DFT results

formula & space group & case & theory & result \\
\hline
Hf3Si2 & P4/mbm & Pd substituting for Si, 6.25% Pd & r2SCAN & electronic density of states near the Fermi level (within about 0.4 eV) 0.638 states/eV per atom \\
HfFe$_6$Ga$_6$ & Immm & - & HSEsol & electronic density of states near the Fermi level (within about 0.4 eV) 0.329 states/eV per atom; spin polarisation in the vicinity of the Fermi level -19.70 %; largest local spin magnetic moment μ$_{spin}$ 2.880 Bohr magnetons \\
Ba$_4$Mg$_3$Zn & P4/mmm & neutral zinc vacancy, periodic cell with 32 atoms & PBEsol & electronic density of states near the Fermi level (within about 0.4 eV) 0.982 states/eV per atom \\
Ba$_2$IrCu & R3m & platinum substituting for copper, 1-in-7 replacement & PBEsol & electronic density of states near the Fermi level (within about 0.4 eV) 0.676 states/eV per atom \\